| Crystal | Space group | Method | Density ρ [g/cm^3] | E_coh [eV atom⁻¹] |
|---|---|---|---|---|
| Ca2BN2(N3) | C2/m | r²SCAN | 2.18 | 5.13 |